Simulation summary

According to r2SCAN, Li on Mg's site next to a vacancy of O in MgO (Fm-3m) (charge +1, atom: Li with 5 O at 1.92 to 2.15 Å, part of the defect) has a Bader charge of Li (ground state) of 0.85 e.